Relaxed structures from a DFT study of SiHF2 adsorbed on Rh(100)

They can include metastable forms and reference structures, such as a clean host or a free molecule. Learned potentials proposed many of the starting structures, and made any amorphous part.

A slab (F2HRh80Si), relaxed in rev-vdW-DF2 with the first 48 atoms held:
84
Lattice="10.7803 0 0 0 10.7803 0 0 0 25" pbc="T T F"
Rh 0 0 6
Rh 2.695 0 6
Rh 5.39 0 6
Rh 8.085 0 6
Rh 0 2.695 6
Rh 2.695 2.695 6
Rh 5.39 2.695 6
Rh 8.085 2.695 6
Rh 0 5.39 6
Rh 2.695 5.39 6
Rh 5.39 5.39 6
Rh 8.085 5.39 6
Rh 0 8.085 6
Rh 2.695 8.085 6
Rh 5.39 8.085 6
Rh 8.085 8.085 6
Rh 1.347 1.347 7.906
Rh 4.043 1.347 7.906
Rh 6.738 1.347 7.906
Rh 9.433 1.347 7.906
Rh 1.347 4.043 7.906
Rh 4.043 4.043 7.906
Rh 6.738 4.043 7.906
Rh 9.433 4.043 7.906
Rh 1.347 6.738 7.906
Rh 4.043 6.738 7.906
Rh 6.738 6.738 7.906
Rh 9.433 6.738 7.906
Rh 1.347 9.433 7.906
Rh 4.043 9.433 7.906
Rh 6.738 9.433 7.906
Rh 9.433 9.433 7.906
Rh 0 0 9.811
Rh 2.695 0 9.811
Rh 5.39 0 9.811
Rh 8.085 0 9.811
Rh 0 2.695 9.811
Rh 2.695 2.695 9.811
Rh 5.39 2.695 9.811
Rh 8.085 2.695 9.811
Rh 0 5.39 9.811
Rh 2.695 5.39 9.811
Rh 5.39 5.39 9.811
Rh 8.085 5.39 9.811
Rh 0 8.085 9.811
Rh 2.695 8.085 9.811
Rh 5.39 8.085 9.811
Rh 8.085 8.085 9.811
Rh 4.04 1.344 11.739
Rh 6.739 1.345 11.738
Rh 1.356 1.352 11.733
Rh 9.427 1.353 11.731
Rh 1.346 4.042 11.735
Rh 4.044 4.04 11.73
Rh 6.739 4.041 11.731
Rh 9.435 4.041 11.738
Rh 1.345 6.74 11.737
Rh 4.043 6.737 11.729
Rh 6.74 6.737 11.73
Rh 9.437 6.741 11.74
Rh 1.354 9.426 11.735
Rh 4.04 9.436 11.737
Rh 6.738 9.434 11.735
Rh 9.428 9.424 11.732
Rh 2.697 0 13.576
Rh 5.395 -0.001 13.557
Rh 8.095 -0.001 13.559
Rh 0.001 2.685 13.559
Rh 2.698 2.706 13.556
Rh 5.391 2.694 13.557
Rh 8.084 2.696 13.557
Rh 0.001 5.385 13.557
Rh 2.696 5.39 13.555
Rh 5.391 5.39 13.555
Rh 8.086 5.39 13.557
Rh 2.707 8.073 13.554
Rh 5.39 8.084 13.555
Rh 8.075 8.082 13.556
Rh 10.779 8.083 13.577
Rh 0.006 10.775 13.581
Si 0.395 10.399 15.82
F 0.174 8.852 16.284
F 1.922 10.707 16.297
H 10.317 0.421 16.741

A slab (F2HRh80Si), relaxed in rev-vdW-DF2 with the first 48 atoms held:
84
Lattice="10.7803 0 0 0 10.7803 0 0 0 25" pbc="T T F"
Rh 0 0 6
Rh 2.695 0 6
Rh 5.39 0 6
Rh 8.085 0 6
Rh 0 2.695 6
Rh 2.695 2.695 6
Rh 5.39 2.695 6
Rh 8.085 2.695 6
Rh 0 5.39 6
Rh 2.695 5.39 6
Rh 5.39 5.39 6
Rh 8.085 5.39 6
Rh 0 8.085 6
Rh 2.695 8.085 6
Rh 5.39 8.085 6
Rh 8.085 8.085 6
Rh 1.347 1.347 7.906
Rh 4.043 1.347 7.906
Rh 6.738 1.347 7.906
Rh 9.433 1.347 7.906
Rh 1.347 4.043 7.906
Rh 4.043 4.043 7.906
Rh 6.738 4.043 7.906
Rh 9.433 4.043 7.906
Rh 1.347 6.738 7.906
Rh 4.043 6.738 7.906
Rh 6.738 6.738 7.906
Rh 9.433 6.738 7.906
Rh 1.347 9.433 7.906
Rh 4.043 9.433 7.906
Rh 6.738 9.433 7.906
Rh 9.433 9.433 7.906
Rh 0 0 9.811
Rh 2.695 0 9.811
Rh 5.39 0 9.811
Rh 8.085 0 9.811
Rh 0 2.695 9.811
Rh 2.695 2.695 9.811
Rh 5.39 2.695 9.811
Rh 8.085 2.695 9.811
Rh 0 5.39 9.811
Rh 2.695 5.39 9.811
Rh 5.39 5.39 9.811
Rh 8.085 5.39 9.811
Rh 0 8.085 9.811
Rh 2.695 8.085 9.811
Rh 5.39 8.085 9.811
Rh 8.085 8.085 9.811
Rh 1.341 1.341 11.735
Rh 4.047 1.339 11.732
Rh 6.737 1.349 11.735
Rh 9.435 1.351 11.737
Rh 1.339 4.048 11.732
Rh 4.048 4.048 11.731
Rh 6.736 4.04 11.738
Rh 9.435 4.039 11.739
Rh 1.349 6.737 11.735
Rh 4.04 6.736 11.738
Rh 6.736 6.736 11.731
Rh 9.432 6.735 11.73
Rh 1.351 9.435 11.737
Rh 4.038 9.435 11.74
Rh 6.735 9.432 11.73
Rh 9.432 9.432 11.729
Rh 8.085 -0.001 13.555
Rh 2.689 2.689 13.581
Rh 5.38 2.694 13.559
Rh 8.08 2.694 13.557
Rh 10.778 2.696 13.576
Rh 2.695 5.38 13.559
Rh 5.392 5.392 13.557
Rh 8.085 5.389 13.557
Rh 10.777 5.401 13.556
Rh -0.001 8.085 13.555
Rh 2.694 8.08 13.557
Rh 5.389 8.085 13.557
Rh 8.085 8.085 13.555
Rh 2.696 10.778 13.577
Rh 5.401 10.777 13.556
Rh 10.768 10.768 13.554
Si 2.31 2.31 15.82
F 2.567 0.77 16.289
F 0.775 2.582 16.294
H 3.147 3.135 16.74

A slab (F2HRh80Si), relaxed in rev-vdW-DF2 with the first 48 atoms held:
84
Lattice="10.7803 0 0 0 10.7803 0 0 0 25" pbc="T T F"
Rh 0 0 6
Rh 2.695 0 6
Rh 5.39 0 6
Rh 8.085 0 6
Rh 0 2.695 6
Rh 2.695 2.695 6
Rh 5.39 2.695 6
Rh 8.085 2.695 6
Rh 0 5.39 6
Rh 2.695 5.39 6
Rh 5.39 5.39 6
Rh 8.085 5.39 6
Rh 0 8.085 6
Rh 2.695 8.085 6
Rh 5.39 8.085 6
Rh 8.085 8.085 6
Rh 1.347 1.347 7.906
Rh 4.043 1.347 7.906
Rh 6.738 1.347 7.906
Rh 9.433 1.347 7.906
Rh 1.347 4.043 7.906
Rh 4.043 4.043 7.906
Rh 6.738 4.043 7.906
Rh 9.433 4.043 7.906
Rh 1.347 6.738 7.906
Rh 4.043 6.738 7.906
Rh 6.738 6.738 7.906
Rh 9.433 6.738 7.906
Rh 1.347 9.433 7.906
Rh 4.043 9.433 7.906
Rh 6.738 9.433 7.906
Rh 9.433 9.433 7.906
Rh 0 0 9.811
Rh 2.695 0 9.811
Rh 5.39 0 9.811
Rh 8.085 0 9.811
Rh 0 2.695 9.811
Rh 2.695 2.695 9.811
Rh 5.39 2.695 9.811
Rh 8.085 2.695 9.811
Rh 0 5.39 9.811
Rh 2.695 5.39 9.811
Rh 5.39 5.39 9.811
Rh 8.085 5.39 9.811
Rh 0 8.085 9.811
Rh 2.695 8.085 9.811
Rh 5.39 8.085 9.811
Rh 8.085 8.085 9.811
Rh 6.736 1.345 11.738
Rh 9.435 1.343 11.739
Rh 1.339 1.352 11.732
Rh 4.048 1.353 11.731
Rh 1.349 4.042 11.735
Rh 4.04 4.041 11.738
Rh 6.736 4.041 11.731
Rh 9.432 4.04 11.73
Rh 1.351 6.74 11.737
Rh 4.039 6.74 11.739
Rh 6.735 6.737 11.73
Rh 9.432 6.737 11.729
Rh 1.341 9.426 11.735
Rh 4.047 9.424 11.732
Rh 6.737 9.434 11.735
Rh 9.435 9.436 11.737
Rh 5.38 -0.001 13.559
Rh 8.08 -0.001 13.557
Rh 10.779 0.001 13.576
Rh 2.694 2.685 13.559
Rh 5.392 2.696 13.557
Rh 8.085 2.694 13.557
Rh 10.777 2.706 13.556
Rh -0.001 5.39 13.555
Rh 2.694 5.385 13.557
Rh 5.389 5.39 13.557
Rh 8.085 5.39 13.555
Rh 2.696 8.083 13.577
Rh 5.401 8.082 13.556
Rh 8.085 8.084 13.555
Rh 10.768 8.073 13.554
Rh 2.689 10.774 13.581
Si 2.305 10.388 15.818
F 2.575 8.851 16.287
F 0.767 10.648 16.289
H 3.133 0.441 16.741

A slab (F2HRh80Si), relaxed in rev-vdW-DF2 with the first 48 atoms held:
84
Lattice="10.7803 0 0 0 10.7803 0 0 0 25" pbc="T T F"
Rh 0 0 6
Rh 2.695 0 6
Rh 5.39 0 6
Rh 8.085 0 6
Rh 0 2.695 6
Rh 2.695 2.695 6
Rh 5.39 2.695 6
Rh 8.085 2.695 6
Rh 0 5.39 6
Rh 2.695 5.39 6
Rh 5.39 5.39 6
Rh 8.085 5.39 6
Rh 0 8.085 6
Rh 2.695 8.085 6
Rh 5.39 8.085 6
Rh 8.085 8.085 6
Rh 1.347 1.347 7.906
Rh 4.043 1.347 7.906
Rh 6.738 1.347 7.906
Rh 9.433 1.347 7.906
Rh 1.347 4.043 7.906
Rh 4.043 4.043 7.906
Rh 6.738 4.043 7.906
Rh 9.433 4.043 7.906
Rh 1.347 6.738 7.906
Rh 4.043 6.738 7.906
Rh 6.738 6.738 7.906
Rh 9.433 6.738 7.906
Rh 1.347 9.433 7.906
Rh 4.043 9.433 7.906
Rh 6.738 9.433 7.906
Rh 9.433 9.433 7.906
Rh 0 0 9.811
Rh 2.695 0 9.811
Rh 5.39 0 9.811
Rh 8.085 0 9.811
Rh 0 2.695 9.811
Rh 2.695 2.695 9.811
Rh 5.39 2.695 9.811
Rh 8.085 2.695 9.811
Rh 0 5.39 9.811
Rh 2.695 5.39 9.811
Rh 5.39 5.39 9.811
Rh 8.085 5.39 9.811
Rh 0 8.085 9.811
Rh 2.695 8.085 9.811
Rh 5.39 8.085 9.811
Rh 8.085 8.085 9.811
Rh 6.732 1.342 11.731
Rh 9.441 1.343 11.732
Rh 1.345 1.352 11.739
Rh 4.044 1.35 11.738
Rh 1.345 4.039 11.737
Rh 4.043 4.041 11.735
Rh 9.439 4.049 11.735
Rh 6.733 4.051 11.732
Rh 1.348 6.738 11.729
Rh 4.045 6.739 11.73
Rh 6.742 6.735 11.739
Rh 9.43 6.736 11.737
Rh 1.349 9.435 11.73
Rh 4.044 9.434 11.731
Rh 6.74 9.434 11.738
Rh 9.431 9.433 11.735
Rh 2.696 0.001 13.557
Rh 8.086 0.01 13.559
Rh 0.002 2.695 13.577
Rh 2.7 2.696 13.557
Rh 5.4 2.696 13.559
Rh 8.091 2.701 13.581
Rh 0.012 5.402 13.554
Rh 2.695 5.391 13.555
Rh 5.38 5.393 13.556
Rh 8.084 5.392 13.577
Rh 0.001 8.085 13.555
Rh 2.695 8.085 13.555
Rh 5.391 8.086 13.557
Rh 8.086 8.091 13.557
Rh 0.003 10.77 13.556
Rh 5.389 10.779 13.557
Si 8.475 3.083 15.819
F 10.013 2.817 16.289
F 8.213 4.622 16.288
H 7.644 2.255 16.742
